tetragonal PbGe₂SeTe₂ (I4/mmm, no. 139) by SOGGA11 → electron band mass 0.11 m0
monoclinic InGaB₂P₄ (C2, no. 5), C2 ordering by r²SCAN → electron band mass 0.27 m0
C2H6Hg2O6S2 (C2/c), at 3 GPa by MS0 → electron band mass 0.65 m0
tetragonal RbCd₂Zn₂As₃ (P-4m2, no. 115) by r²SCAN → electron band mass 0.22 m0
rhombohedral Na₂MgSnCl₆ (R3, no. 146) by WC (remark: doubtful) → electron band mass 1.08 m0
anti-Ruddlesden–Popper Ca₄Bi₂O, (100) plane strained biaxially by +3% by PBEsol → electron band mass 0.21 m0
tetragonal CHN (I4mm, no. 107), under 1 GPa by optB86b-vdW → electron band mass 1.62 m0
monoclinic tetraphosphorus nonasulfide (P2₁/c, no. 14), uniaxial [100] strain of +2%, laterally clamped by r²SCAN+D4 (remark: doubtful) → electron band mass 1.78 m0
monoclinic K₂SrCd₂Te₄ (C2/m, no. 12), -2.4% biaxial strain parallel to (010), zero out-of-plane strain by PBEsol → electron band mass 0.18 m0
orthorhombic lead(II) metasilicate (Pmmn, no. 59), constrained to the PbCO₃ lattice by rev-vdW-DF2 (remark: doubtful: two programs disagree under rev-vdW-DF2) → electron band mass 0.79 m0
rhombohedral MgCdC₂N₄ (R-3m, no. 166) by r²SCAN → electron band mass 0.88 m0
rhombohedral B₅PAs₃Sb (R3m, no. 160) by r²SCAN+D3(BJ) → electron band mass 0.31 m0
triclinic BeCu₂ZrS₄ (P1, no. 1) by r²SCAN → electron band mass 1.31 m0
trigonal Zn₃STe₂ (P3m1, no. 156), uniaxial [1-100] strain of +1%, laterally clamped by AK13 → electron band mass 0.28 m0
tetragonal niobyl arsenate (P4/nmm, no. 129) by r²SCAN → electron band mass 1.42 m0
monoclinic Ge₂H₄O₂SSe (Pc, no. 7), under 3 GPa by GAM → electron band mass 0.68 m0
tetragonal SrPb₂SnTe₄ (P4/mmm, no. 123), +2.25% shear, axes [110] and [001] by PBEsol → electron band mass 0.13 m0
triclinic C₄H₅N₃O₂ (P1, no. 1), uniaxial strain ε = -2% along [010] by HSE06+D3 (remark: doubtful) → electron band mass 2.51 m0
n = 2 Ruddlesden–Popper Sr₃Ti₂O₇, -4.5% biaxial strain parallel to (110), zero out-of-plane strain by r²SCAN → electron band mass 0.59 m0
rhombohedral Sc₃Y₂Ga₂N₇ (R3m, no. 160), constrained to the Sc₃In₂Ga₂N₇ lattice by r²SCAN → electron band mass 0.38 m0
rhombohedral CS₁₄ (R-3m, no. 166), (0001) plane strained biaxially by -1.5% by r²SCAN+D3(BJ) → electron band mass 0.58 m0
B2 strontium monoxide by PBEsol → electron band mass 0.49 m0 [measured: SrO (Fm-3m): electron mass 0.77 m_e (polaron, Hall mobility)]
triclinic C₄₀H₂₄S₂ (P-1, no. 2), under 2 GPa by r²SCAN+D3(BJ) → electron band mass 0.58 m0
tetragonal Hf₂RuPdP₂ (P-4m2, no. 115) by PBEsol → electron band mass 0.50 m0